With r²SCAN+rVV10, we obtain for polar orthorhombic Hf0.5Zr0.5O2 (space group 29) with a cation-site Ge fraction of 6.25% (in-plane lattice fixed to the polar phase's (001) plane at 0% biaxial strain, most stable orientation of this phase, one Hf15Zr15Ge2O64 special quasirandom structure) a cell volume per cation of 33.44 Å^3 and a (σxx + σyy)/2 with z along the plane normal, tensile positive of 0.1 GPa.
With r²SCAN+rVV10, we obtain for Pca2₁ Hf0.5Zr0.5O2 with 3.12% Mg on cation sites, compensated by vacancies on 1.56% of O sites ((001) film, -3% biaxial strain, Zr16Hf15MgO63 SQS cell, homogeneous polarization switching via Pbcm with O crossing the cation planes) a volume per cation at the transition state of 32.19 Å^3 and a calculated VBM–CBM gap (at the transition state) of 4.13 eV.
With r²SCAN+rVV10, we obtain for Al0.67Sc0.33N in the flat-layer P6_3/mmc-type hexagonal structure (planarity imposed), 33.3% of cation sites occupied by Ga (0 GPa, Sc16Al16Ga16N48 quasirandom supercell, single configuration) a cell volume per cation of 22.60 Å^3 and a c/a lattice parameter ratio of 1.281.
Calculations on wurtzite AlN co-doped with Be (12.5% of cation sites) and Zr (12.5% of cation sites) (0 GPa, Al36Be6Zr6N48 quasirandom supercell, single configuration) with r²SCAN+rVV10 yield a cell volume per cation of 21.25 Å^3, a c/a lattice parameter ratio of 1.560 and a mean u parameter of 0.3908.
Calculations on Y-doped wurtzite Al0.75Sc0.25N with Y on 8.33% of cation sites (zero stress, single Al32Sc12Y4N48 SQS, homogeneous polarization switching via the nonpolar h-BN-like phase) with r²SCAN+rVV10 yield a volume per cation at the transition state of 22.49 Å^3, an axial ratio c/a of the saddle-point configuration of 1.272 and a calculated VBM–CBM gap (at the transition state) of 2.04 eV.
Calculations on Ho-doped tetragonal (P42/nmc) Hf0.5Zr0.5O2 with Ho on 6.25% of cation sites and compensating vacancies on 1.56% of O sites (0 GPa, Hf15Zr15Ho2O63 quasirandom supercell, single configuration) with r²SCAN+rVV10 yield a cell volume per cation of 33.39 Å^3.
Calculations on polar orthorhombic (Pca21) ZrO2 with Sc on 12.5% of the cation sites and compensating vacancies on 3.12% of the O sites (stress-free, one quasi-random Zr28Sc4O62 cell) with r²SCAN+rVV10 (remark: the polar phase is strongly distorted) yield a cell volume per cation of 33.79 Å^3 and an average polar anion displacement relative to the fluorite structure of 0.211 Å.
Calculations on the planar-constrained layered hexagonal phase of GaN with scandium occupying entire c-axis columns at a cation fraction of 33.3% (Ga32Sc16N48 supercell, zero stress) with r²SCAN+rVV10 yield a cell volume per cation of 23.41 Å^3 and a c/a lattice parameter ratio of 1.314.
Calculations on antipolar o-ZrO2 (Pbca) with 3.12% Mg cation substitution compensated by 1.56% vacancies on the O sublattice (in-plane lattice fixed to the polar phase's (001) plane at +2% biaxial strain, most stable orientation of this phase, one Zr31MgO63 special quasirandom structure) with r²SCAN+rVV10 yield a cell volume per cation of 34.30 Å^3 and a (σxx + σyy)/2 with z along the plane normal, tensile positive of 6.6 GPa.
Calculations on B-doped wurtzite Al0.75Sc0.25N with B on 8.33% of cation sites ((0001) epitaxial film, biaxial strain of -1%, alloy modelled by one Al32Sc12B4N48 SQS, spatially uniform P reversal passing through hexagonal BN-like layers) with r²SCAN+rVV10 yield a volume per cation at the transition state of 20.07 Å^3, an axial ratio c/a of the saddle-point configuration of 1.450 and a calculated VBM–CBM gap (at the transition state) of 2.18 eV.
With r²SCAN+rVV10, we obtain for o-ZrO2 (Pca2₁, polar) (stress-free, lowest unconstrained path found for polarization reversal in 32 formula units) a volume per cation at the transition state of 33.99 Å^3 and a calculated VBM–CBM gap (at the transition state) of 4.67 eV.
Calculations on antipolar o-HfO2 (Pbca) with 3.12% Ba cation substitution compensated by 1.56% vacancies on the O sublattice (in-plane lattice fixed to the polar phase's (111) plane at -1% biaxial strain, most stable orientation of this phase, one Hf31BaO63 special quasirandom structure) with r²SCAN+rVV10 yield a cell volume per cation of 32.99 Å^3 and a (σxx + σyy)/2 with z along the plane normal, tensile positive of -2.6 GPa.